DFT results

Compound & System & Method & Remark & Result \\
\hline
CH3N(C)CH2CH2NCH* → CH3N(C)CH2CH2N* + CH* on Al/Ni-terminated NiAl(110) & - & r2SCAN+rVV10//rev-vdW-DF2 & not checked against measurements & reaction energy (each species adsorbed separately) -0.30 eV \\
hydroxylated α-Al2O3(1-102), with 4.1 terminal OH and 4.1 bridging OH per nm² & reaction O-H* + SiMe3(NMe2) → O-SiMe3* + HNMe2 (first ligand exchange), surface supercell of 1.22 nm² & ωB97M-V//r2SCAN+rVV10 & not checked against measurements & reaction energy (from the separated reactants to the separated products, at the best site found) -1.11 eV \\
N(CH3)2* -> CH3NCH2* + H* on IrSi(011) with Si termination, in the b < a < c setting & - & optB88-vdW//rev-vdW-DF2 & not checked against measurements & reaction energy (each species adsorbed separately) 0.44 eV \\
hydroxylated monoclinic ZrO2 (-111) surface with a bridging OH density of 4.5 nm⁻² & reaction [C6H6N]* + Ru(tmm)(CO)3 → [C6H6N]Ru(tmm)(CO)2* + CO (Ru(tmm)(CO)3 = tricarbonyl(trimethylenemethane)ruthenium) at a full inhibitor layer of aniline (bound by aniline + OH* → C6H6N* + H2O; 2.3 per nm²), supercell area of 1.33 nm² & rev-vdW-DF2//r2SCAN+rVV10 & not checked against measurements & reaction energy (from the separated reactants to the adsorbed products) 0.85 eV \\
a-InGaZnO4 surface, OH coverage 6.9 nm⁻² & etch step HCl(g) → Cl (held as an anion, near the surface but with no covalent bond to it) + H (on 1 O) (HCl splitting its H-Cl bond, starting over Ga and O), cell area 1.16 nm² & ωB97M-V//r2SCAN+rVV10 & not checked against measurements; one patch of a glass that a learned potential made; the surface is metastable, as it has a lower form & reaction energy (from the separated reactants to the product) -1.09 eV \\
Cu2O(100) model of the Cu native oxide, with 5.6 bridging OH sites per nm² & reaction Ru(EtCp)2 → C14H17Ru* + H* (by C-H scission; Ru(EtCp)2 = bis(ethylcyclopentadienyl)ruthenium) at a full inhibitor layer of acetic acid (bound by AcOH + OH* → C2H3O2* + H2O; 5.6 per nm²), supercell area of 1.43 nm² & optB88-vdW//r2SCAN+rVV10 & not checked against measurements; other bonds change too & reaction energy (from the separated reactants to the adsorbed products) 1.50 eV \\
surface reaction HCO(a) → CH(a) + O(a) on Ir(111) at a pre-existing CH coverage of 5.8 nm⁻² & A = 1.03 nm² & rev-vdW-DF2 & not checked against measurements & reaction energy (each species adsorbed separately) 0.32 eV \\
splitting of chemisorbed SiFI2 into adsorbed SiI2 and a fluorine adatom on Si-terminated CoSi2(111) & - & RPBE//rev-vdW-DF2 & not checked against measurements & reaction energy (each species adsorbed separately) 0.13 eV \\